We ran HSE06 hybrid DFT on F interstitial near the amorphous HfO<sub>2</sub>/amorphous InGaZn<sub>4</sub>O<sub>7</sub> interface (0.0 Å into the amorphous InGaZn4O7 from interface 1, bonded to 2 Hf + 1 Zn at charge -1, Fermi level at the VBM of amorphous InGaZn4O7, against F2 molecules) (remark: one site in one model; includes a wider rearrangement of the stack; not checked against measurements) and found that its formation energy (q = -1) is -0.06 eV.